Computed values

According to SevenNet-l3i5 (machine-learned potential), the (10-10) surface of CaAu2In [P63/mmc] (4.1 Å film) has a surface energy of 0.80 J/m^2.